First-principles data

TlHgAsS3 in Cmce, #64 by r2SCAN+rVV10 => nearest-neighbour As–S distance 2.23 Å, nearest-neighbour Hg–S distance 2.49 Å, nearest-neighbour Tl–S distance 3.10 Å
Fe5Se4 in I4/m by r²SCAN => d ln M/d ln V 0.41, bulk modulus 59.2 GPa
KLiNp2Te4 in Cmcm by r2SCAN+rVV10 => nearest-neighbour Li–Te distance 2.71 Å, nearest-neighbour Np–Te distance 3.15 Å, nearest-neighbour K–Te distance 3.47 Å
Sc2Mg2PtCuZn2 in P-4m2 by r²SCAN => ratio of absorption cross-section to particle volume for a small sphere suspended in water at wavelengths of 400 to 700 nm 27 μm²/μm³, ratio of absorption cross-section to particle volume for a small sphere suspended in water at wavelengths of 700 to 1350 nm 4.7 μm²/μm³
NiIr4 in I4/m by r²SCAN => mean atomic spin moment of nickel including its induced spin density 1.21 μ_B
Gd2NF3 in Ibam by HSE06 => calculated band gap 4.05 eV
Ti-Ag-Zn compound TiAg4Zn5 in P4/mmm, #123 by r²SCAN => real dielectric function ε_1(633 nm) -9.1, optical dielectric constant (imaginary part, 633 nm) 17
Zr-Fe-Ag compound Zr5Fe4Ag in P4/mmm, #123 by r²SCAN => total magnetic moment per atom 0.00 μ_B/atom